formula  symmetry  system  method  remark  result
Zn₂HgTe₃  No. 9  -  r2SCAN-L  doubtful: it includes the strain energy of another functional's geometry  E_f -0.39 eV/atom
ScGaIn₄N₆  No. 25  -  PBEsol  -  volume 14.5 Å³ per atom
Mn₂SrSi₂  No. 69  -  SevenNet-l3i5 (machine-learned potential)  -  volume 17.8 Å³ per atom
Ti3Re8Al  P3m1  -  PBEsol  -  volume 15.8 Å³ per atom
Ta3VPt8Ni4  I222  -  r2SCAN  -  calculated density 17.33 g/cc; mean nearest-neighbour distance 2.682 Å; unit cell dimension a 5.393 Å; b 7.879 Å; c-axis lattice parameter 10.77 Å; average distance from Ta to its 12 nearest neighbors 2.730 Å
In₃CuSr  No. 107  Fe-for-Cu substitution (Fe_Cu), 1 in every 5 substituted  r2SCAN  doubtful  total spin moment m_s of the cell 2.916 μ_B
Zn₂CdS₃  No. 44  (100) surface plane, film thickness 3.9 Å  PBEsol  -  VBM depth below vacuum 6.03 eV
ZnGaInO₄  No. 160  Rh-for-Zn substitution (Rh_Zn), 1 in every 7 substituted  PET-OMat-S (machine-learned potential)  -  energy of substitution 3.87 eV